According to PET-MAD-S 1.6 (machine-learned potential), trigonal AgAl$_{3}$Ti (space group P3m1) has a shear modulus (Hill average) of 44.42 GPa, a Young's modulus (Hill average) of 115.8 GPa, an elastic constant C11 of 159.7 GPa, an elastic constant C12 of 71.81 GPa, an elastic constant C13 of 59.59 GPa and an elastic constant C33 of 180.5 GPa.
At the PBEsol+DMFT level, V3Mn4Si (space group R-3m) (-1% uniaxial strain along [1-100]) shows a largest lasting moment of a d shell in the paramagnet of 0.307 μB, a largest instantaneous moment of a d shell of 1.895 μB and a mass enhancement of the quasiparticles of 1.372.